DFT results

- wurtzite AlN in P63mc, S on N's site next to Ti on Al's site, charge +1, spin 1/2, about Cs symmetry, nucleus: Al with 4 N at 1.85 to 1.94 Å, 2.72 Å from the atom with the most spin: PBEsol on HSE06 geometries (remark: the isotropic part lacks core polarization) a_iso(²⁷Al) -2.07 MHz, b(²⁷Al) = (A∥ − A_iso)/2 0.70 MHz